Simulation summary

We ran RPBE//rev-vdW-DF2 on CH2CCHC* → CHCCHC* + H* on Ni(111) and found that its barrier height from the adsorbed reactant to the transition state is 0.71 eV. We ran optB88-vdW//rev-vdW-DF2 on the reaction Ta((CH3)3CNH)(NH)* → Ta((CH3)3CNH2)N* on N-terminated ε-TaN(10-11) (remark: the same calculation in rev-vdW-DF2 missed its lab check) and found that its barrier height from the adsorbed reactant to the transition state is 1.86 eV. We ran rev-vdW-DF2 on the reaction cyclo[CH(O)CHCHCHCH]* → (Cp)* + O* on Rh(111) precovered with 9.9 O per nm² (1.01 nm² surface supercell) (remark: this method missed its lab check on clean surfaces' barriers; the layer rearranges into a higher form than its reference, and a lower one may exist; the search may have missed a lower arrangement of the layer) and found that its barrier height from the adsorbed reactant to the transition state is 1.23 eV, its reverse reaction barrier with respect to separately adsorbed products is 1.45 eV and its ETS(covered) − ETS(clean), both relative to the gas phase is 2.64 eV. When CH3C(C)CHC* → CH2C(C)CHC* + H* on Ru(0001) is calculated with RPBE//rev-vdW-DF2, the barrier height from the adsorbed reactant to the transition state is 1.00 eV. When the reaction Al(N(CH3)2)2(EtCp)* → Al(N(CH3)2)2* + (EtCp)* on Al-terminated RuAl(100) is calculated with r2SCAN+rVV10//rev-vdW-DF2 (remark: the same calculation in rev-vdW-DF2 missed its lab check), the barrier height from the adsorbed reactant to the transition state is 0.63 eV and the transition-state energy referenced to the vapour-phase reactant is -2.65 eV. When SiCl3OH(ads) → SiCl2OH(ads) + Cl(ads) on Si-terminated tetragonal MoSi2(112) is calculated with r2SCAN+rVV10//rev-vdW-DF2 (remark: the same calculation in rev-vdW-DF2 missed its lab check), the barrier height from the adsorbed reactant to the transition state is 0.72 eV and the transition-state energy referenced to the vapour-phase reactant is 0.13 eV. We ran RPBE//rev-vdW-DF2 on the dissociation of adsorbed BO into adsorbed B and O on the Ru/Si-terminated (110) surface of CsCl-type RuSi (remark: the surface itself rearranges) and found that its barrier height from the adsorbed reactant to the transition state is 2.62 eV. We ran RPBE//rev-vdW-DF2 on the reaction CCO* → C2* + O* on Mo(111) and found that its barrier height from the adsorbed reactant to the transition state is 0.75 eV.